* TiVO4 (space group P21/m), (010) surface, 11.0 Å film: mBEEF total magnetic moment per atom 0.17 μ_B/atom
* Rh3Ni (space group I4/mmm): DFT (PBEsol) total magnetic moment per atom 0.17 μ_B/atom
* Al4 Fe5 Si1 (space group P4/mmm, no. 123): vdW-DF2 total magnetic moment per atom 0.20 μ_B/atom
* BaSrRu2O6 (space group I-42m), (100) surface, 5.6 Å film: r2SCAN meta-GGA total magnetic moment per atom 0.40 μ_B/atom
* CoPtNiAl (space group R3m): HSE06 hybrid DFT total magnetic moment per atom 0.65 μ_B/atom
* Cr1 Cs3 F6 (space group Fm$\bar{3}$m, no. 225): DD-RSH-CAM total magnetic moment per atom 0.30 μ_B/atom
* Rb2IrO2F4 (space group C2/m): DFT-LDA total magnetic moment per atom 0.11 μ_B/atom
* Au1 Br6 Cs2 Mn1 (space group I4/mmm, no. 139): DFT (PBEsol) total magnetic moment per atom 0.40 μ_B/atom
* Fe1 O2 Pt1, (11$\bar{2}$0)-cut slab, slab thickness of about 8 Å, indexed in the ordered cell, Fe atoms nearest the surface replaced with Co: r2SCAN meta-GGA (remark: doubtful: the cells may be in different spin or electronic states, so their differences needn't come from the stated change) total magnetic moment per atom 0.84 μ_B/atom
* uranium oxide selenide (space group P4/nmm, no. 129), (100) surface plane, thickness t = 3.8 Å: MS0 total magnetic moment per atom 0.67 μ_B/atom
* europium dihydride (space group Pnma, no. 62), (001) surface plane, thickness t = 3.5 Å: BEEF-vdW total magnetic moment per atom 2.33 μ_B/atom
* Ta1 Te8 V3 (space group R$\bar{3}$m, no. 166): HSE06+D3(BJ) total magnetic moment per atom 0.47 μ_B/atom
* Cu1 Mn1 Pt3 (space group Cmcm, no. 63), (110) surface plane, thickness t = 7.6 Å: r2SCAN meta-GGA (remark: not the ground state) total magnetic moment per atom 0.96 μ_B/atom
* LaCoSb2 (space group P4/nmm): HSE03 total magnetic moment per atom 0.49 μ_B/atom
* Ag1 In1 Ni3 (space group C2/m, no. 12): TM total magnetic moment per atom 0.13 μ_B/atom
* Ga1 Mn2 W1 (space group P4/mmm, no. 123), (110) surface plane, thickness t = 4.2 Å: r2SCAN meta-GGA total magnetic moment per atom 1.27 μ_B/atom